First-principles data

* clinoenstatite (MgSiO3) (P21/c): r²SCAN ρ 3.21 g/cm³, E_hull (compound itself excluded from the hull) -7 meV/atom, cohesive energy per atom 6.05 eV atom⁻¹ [measured: density 3.19 g/cm³ (clinoenstatite, specific gravity)]
* rhombohedral copper(II) sulfide (R-3m): r2SCAN+rVV10 ρ 4.74 g/cm³, cohesive energy per atom 3.89 eV atom⁻¹, density of states at the Fermi energy 0.602 per eV per atom [measured: CuS (P63/mmc): cohesive energy 670.2 kJ/mol (standard enthalpy of atomisation at 298 K); CuS (hexagonal, P63/mmc): density 4.64 g/cm³]
* Co2NiCu3As3 (C2/m): r2SCAN+rVV10 ρ 8.64 g/cm³, E_hull (compound itself excluded from the hull) 33 meV/atom, cohesive energy per atom 4.20 eV atom⁻¹, density of states at the Fermi energy 0.37 per eV per atom
* rhombohedral Bi2Se3 (R-3m): r2SCAN+D4 ρ 7.41 g/cm³, E_hull (compound itself excluded from the hull) -73 meV/atom [measured: density 7.51 g/cm³ (tetradymite)]
* MnAlSi2 (Cmcm): r²SCAN ρ 3.66 g/cm³, E_hull (compound itself excluded from the hull) 233 meV/atom, cohesive energy per atom 4.04 eV atom⁻¹, density of states at the Fermi energy 0.36 per eV per atom
* rhombohedral ZrSn2O6 (R-3m): r2SCAN+rVV10 ρ 6.57 g/cm³, E_hull (compound itself excluded from the hull) 243 meV/atom, cohesive energy per atom 5.66 eV atom⁻¹
* Ca5GeP2 (Pnma): r²SCAN ρ 2.64 g/cm³, E_hull (compound itself excluded from the hull) 50 meV/atom, cohesive energy per atom 3.69 eV atom⁻¹
* tetragonal Ba2Co3O6(O2) (I-42m): HSE06 ρ 4.17 g/cm³, E_hull (compound itself excluded from the hull) 25 meV/atom
* trigonal Cs3Sb3O8 (P-3m1): r²SCAN ρ 5.11 g/cm³, E_hull (compound itself excluded from the hull) 182 meV/atom, cohesive energy per atom 3.79 eV atom⁻¹
* SrNiAg (Pnma): r²SCAN ρ 6.43 g/cm³, E_hull (compound itself excluded from the hull) 237 meV/atom, cohesive energy per atom 3.06 eV atom⁻¹, density of states at the Fermi energy 0.52 per eV per atom
* orthorhombic NiInGe (Cmce): r²SCAN ρ 8.03 g/cm³, E_hull (compound itself excluded from the hull) 69 meV/atom, cohesive energy per atom 3.76 eV atom⁻¹, density of states at the Fermi energy 0.32 per eV per atom
* orthorhombic MgTa (Pmma): r²SCAN ρ 8.56 g/cm³, E_hull (compound itself excluded from the hull) 62 meV/atom, cohesive energy per atom 4.78 eV atom⁻¹, density of states at the Fermi energy 0.77 per eV per atom